Calculated properties

Crystal	Symmetry	System	Functional	Remark	Result	measured
Mo$_3$C$_2$	P4/mbm	-	r2SCAN meta-GGA	-	calculated E$_g$ 0.00 eV	Mo3C2 (complex hexagonal, P63/mmc): band gap 0 eV (a metal, no gap)
Ti$_3$NbCoAl$_5$	P4mm	-	r2SCAN meta-GGA	-	lattice parameter a 2.812 Å; lattice constant c 19.21 Å; ρ$_{calc}$ 4.706 g/cm^3; average distance from each atom to its closest neighbor 2.700 Å; shortest Co nearest-neighbour distance 2.440 Å; maximum distance from Co to its first-shell neighbors 2.443 Å	-
Y$_2$ZnAl	P4/mmm	-	PET-OMat-S (machine-learned potential)	-	elastic modulus C$_{44}$ 57.07 GPa; Voigt-Reuss-Hill Poisson ratio ν$_{VRH}$ 0.263; polycrystalline longitudinal sound velocity 4.647 km/s; polycrystalline shear wave velocity 2.635 km/s; Debye characteristic temperature from elastic data 305.9 K	-
TiW$_2$Al$_6$	C222	-	r2SCAN meta-GGA	-	reflectivity at 589 nm 46.07 %; index of refraction n for 589 nm light 2.645; imaginary part of the refractive index at 589 nm 2.516; index of refraction n for 193 nm light 2.058; imaginary part of the refractive index at 193 nm 3.133	-
Zr$_2$VW$_3$	P4/mmm	-	r2SCAN meta-GGA	-	formation energy 0.23 eV atom⁻¹	-
CuAuInAlTe4	I-4	+0.8% biaxial strain in the (110) plane	r²SCAN+rVV10+SOC	-	V/N 29.9 Å³ per atom	-
WNb$_2$Cr$_2$N$_5$	Imm2	-	MACE-MPA-0 (machine-learned potential)	without LO-TO splitting	highest phonon wavenumber at q = 0 (without LO–TO splitting) 518 cm-1	-
Pt$_3$Al	Pm-3m	-	v2-sregTM	-	density of electronic states g(E) within roughly 0.2 eV on either side of the Fermi level 0.677 states/eV per atom; mean Fermi velocity ⟨v$_F$⟩ 3.822 10⁵ m/s	-